Simulation summary

formula	space group	system	functional	result
tetragonal ordered NaIn0.5Ga0.5Te2	I-4, no. 82	-	AK13	calculated bandgap 2.55 eV
B2 VRu	Pm-3m	+4.5% uniaxial strain along [111]	OFR2	DOS within ~0.2 eV of EF 1.665 states/eV per atom; average vF 2.926 10⁵ m/s; elastic strain energy 20.63 meV per atom; stress along the uniaxial loading direction (positive for tension) 10.79 GPa
orthorhombic As2 Cd3 P1 Rb1 Zn1	Pmm2, no. 25	-	PET-OMAD-S (machine-learned potential)	lowest q = 0 optical phonon frequency ν_opt (minus sign if imaginary) -56.19 cm^-1
rhombohedral Sb3 Se2	R-3m, no. 166	-3.6% biaxial strain in the (0001) plane	LDA	V/N 25.9 Å3/atom